First-principles data

With DFT (r2SCAN), we obtain for CeNiSb2 (space group P21/m) a Drude plasma energy ħΩ_p of 2.93 eV, an rms Fermi velocity ⟨v_F²⟩^(1/2) of 3.33 ×10⁵ m/s, a bulk resistivity × electron mean free path of 21.6 ×10⁻¹⁶ Ω m², a smallest intraband plasma frequency of 1.62 eV, a largest principal value of ωp of 3.59 eV and a ρλ along the most favorable axis of 14.2 ×10⁻¹⁶ Ω m². Calculations on the Ta-Ni-Ag compound TaNi4Ag (space group F-43m, cubic) with DFT (r2SCAN) yield a Drude plasma energy ħΩ_p of 2.93 eV, an rms Fermi velocity ⟨v_F²⟩^(1/2) of 2.57 ×10⁵ m/s and a bulk resistivity × electron mean free path of 15.7 ×10⁻¹⁶ Ω m². With DFT (r2SCAN), we obtain for LaPd2Sn3 (space group Pbcm) a Drude plasma energy ħΩ_p of 3.36 eV, an rms Fermi velocity ⟨v_F²⟩^(1/2) of 5.31 ×10⁵ m/s, a bulk resistivity × electron mean free path of 24.5 ×10⁻¹⁶ Ω m², a smallest intraband plasma frequency of 2.35 eV, a largest principal value of ωp of 3.80 eV and a ρλ along the most favorable axis of 19.8 ×10⁻¹⁶ Ω m². With DFT (r2SCAN), we obtain for the Mg-Ag-Ga compound Mg6Ag5Ga (space group Cmmm, orthorhombic) a Drude plasma energy ħΩ_p of 6.67 eV, an rms Fermi velocity ⟨v_F²⟩^(1/2) of 10.9 ×10⁵ m/s, a bulk resistivity × electron mean free path of 12.6 ×10⁻¹⁶ Ω m², a smallest intraband plasma frequency of 6.14 eV, a largest principal value of ωp of 7.10 eV and a ρλ along the most favorable axis of 11.2 ×10⁻¹⁶ Ω m².